Computed values

Y3InP4 (No. 221) by DFT-LDA -> mean density of states in a window of roughly ±0.4 eV centred on E_F 0.250 states/eV per atom
WTaSeTe3 (No. 156), vanadium substitutional on W, substitution level 1/4 by DFT-LDA (remark: doubtful) -> mean density of states in a window of roughly ±0.4 eV centred on E_F 0.546 states/eV per atom
L12 AuAg3 (No. 221), point defect Pt_Au, substitution level 1/8 by r2SCAN meta-GGA -> mean density of states in a window of roughly ±0.4 eV centred on E_F 0.245 states/eV per atom
C15 HfZn2 (Fd-3m), neutral B interstitial, 24-atom cell by optB88-vdW -> mean density of states in a window of roughly ±0.4 eV centred on E_F 0.744 states/eV per atom
Pd3IrCo6 (Pm) by DFT (PBEsol) -> mean density of states in a window of roughly ±0.4 eV centred on E_F 1.129 states/eV per atom, spin polarization near E_F -52.22 %, largest single-site spin moment (m_max) 1.900 Bohr magnetons, mixing energy relative to Ir2Co3 and Pd2Co3 in the R-3m structure 14.65 meV/atom
ZrTe2 (No. 164), point defect V_Te^{0}, 27-atom simulation cell by PBE+D3(BJ) -> mean density of states in a window of roughly ±0.4 eV centred on E_F 0.434 states/eV per atom
HfSnS2Se2, point defect Sn_S^{0} in a sheet, 36-atom simulation cell by DFT (PBEsol) -> mean density of states in a window of roughly ±0.4 eV centred on E_F 0.120 states/eV per atom
Ti4Fe8SnC3 (No. 221) by DFT-LDA -> mean density of states in a window of roughly ±0.4 eV centred on E_F 0.399 states/eV per atom, max. Γ phonon freq. (computed cell) 406.6 cm⁻¹
MgAl (No. 51) by DFT-LDA -> mean density of states in a window of roughly ±0.4 eV centred on E_F 0.408 states/eV per atom
WC-type NbN (P-6m2), O substituting for N, 1 in 18 by DFT (PBEsol) -> mean density of states in a window of roughly ±0.4 eV centred on E_F 0.099 states/eV per atom
VW2N3 (No. 187) by DFT (PBE) -> mean density of states in a window of roughly ±0.4 eV centred on E_F 0.475 states/eV per atom
GaBi (No. 129), point defect Cd_Ga, x_Cd = 12.5% by DFT (PBE) -> mean density of states in a window of roughly ±0.4 eV centred on E_F 0.404 states/eV per atom
Pb2Ge5Si5 (No. 156), point defect H_i^{0}, 36-atom simulation cell by r2SCAN meta-GGA -> mean density of states in a window of roughly ±0.4 eV centred on E_F 0.120 states/eV per atom
TbYGa4 (No. 191) by DFT (PBEsol) (remark: doubtful) -> mean density of states in a window of roughly ±0.4 eV centred on E_F 1.282 states/eV per atom, spin polarization near E_F -64.75 %
Ba7Ga4As9 (Pmmn), neutral Ba interstitial, 40-atom cell by r2SCAN meta-GGA -> mean density of states in a window of roughly ±0.4 eV centred on E_F 0.130 states/eV per atom
PtNi3 (No. 166) by DFT (PBEsol) -> mean density of states in a window of roughly ±0.4 eV centred on E_F 1.470 states/eV per atom, spin polarization near E_F -63.13 %, largest single-site spin moment (m_max) 0.764 Bohr magnetons
Li2CdPb (No. 225), point defect Au_Cd, substitution level 1/8 by DFT (PBEsol) (remark: doubtful) -> mean density of states in a window of roughly ±0.4 eV centred on E_F 0.297 states/eV per atom
half-Heusler MgAuSn (No. 216) by DFT (PBE) -> mean density of states in a window of roughly ±0.4 eV centred on E_F 0.355 states/eV per atom
ZrTiPt2Te8 (No. 10) by LDA (VWN) -> mean density of states in a window of roughly ±0.4 eV centred on E_F 0.433 states/eV per atom
6R-CaSi2 (No. 166), point defect V_Si^{0} (site 2 of 2), 24-atom simulation cell by DFT (PBEsol) -> mean density of states in a window of roughly ±0.4 eV centred on E_F 0.269 states/eV per atom
LiMg2Pt (No. 225), point defect V_Li^{0}, 32-atom simulation cell by optB88-vdW -> mean density of states in a window of roughly ±0.4 eV centred on E_F 0.332 states/eV per atom
Hf2TiIrSi4 (No. 6) by r2SCAN meta-GGA -> mean density of states in a window of roughly ±0.4 eV centred on E_F 0.430 states/eV per atom
HfNbO4 (No. 59) by optB86b-vdW (remark: doubtful) -> mean density of states in a window of roughly ±0.4 eV centred on E_F 0.512 states/eV per atom
HfZr2Ti2N5 (No. 12), point defect Ta_Zr, x_Ta = 16.7% by revPBE -> mean density of states in a window of roughly ±0.4 eV centred on E_F 0.376 states/eV per atom